We ran r2SCAN+rVV10 on rhombohedral La2CoSi [R3m, no. 160] and found that its average volume per atom is 27.0 Å^3/atom.
When tetragonal ordered Zr0.75Ti0.25Rh [P4/mmm, no. 123] is calculated with r2SCAN, the average volume per atom is 16.8 Å^3/atom.
When monoclinic Rb2NaTl3Br6 [C2/m, no. 12] is calculated with r2SCAN+rVV10, the average volume per atom is 35.5 Å^3/atom.
When tetragonal TiMn2Ga5 [I4/mmm, no. 139] is calculated with r2SCAN, the average volume per atom is 14.5 Å^3/atom.
When tetragonal AcTcPO [P4/nmm, no. 129] is calculated with r2SCAN, the average volume per atom is 19.1 Å^3/atom.
We ran r2SCAN on orthorhombic Ca11Cu4In9 [Cmmm, no. 65] and found that its average volume per atom is 25.5 Å^3/atom.
When monoclinic YbInI4 [P2/m, no. 10] is calculated with r2SCAN+rVV10, the average volume per atom is 39.9 Å^3/atom.
When Fe4Co [I4/m] is calculated with r2SCAN, the average volume per atom is 11.5 Å^3/atom.
When YCu2Se3 [C2/m] is calculated with r2SCAN, the average volume per atom is 23.0 Å^3/atom.
When tetragonal TiCoRuZn [P4mm, no. 99] is calculated with r2SCAN, the average volume per atom is 13.2 Å^3/atom.
When rhombohedral TlY3O6 [R-3, no. 148] is calculated with r2SCAN, the average volume per atom is 15.0 Å^3/atom.
We ran r2SCAN on Hg3GeS2F6 [C2/m] and found that its average volume per atom is 17.3 Å^3/atom.